gaseous Pt(OAc)2, name: bis(acetato)platinum by binary-encounter-Bethe (BEB) theory on G0W0 levels//ωB97X-D3(BJ) (remark: not checked against measurements) => total electron ionization cross section at 10 eV 0.259 Å², total electron ionization cross section at 12 eV 1.12 Å², total electron ionization cross section at 15 eV 3.14 Å², total electron ionization cross section at 20 eV 7.61 Å², total electron ionization cross section at 30 eV 14.5 Å², total electron ionization cross section at 50 eV 20.7 Å²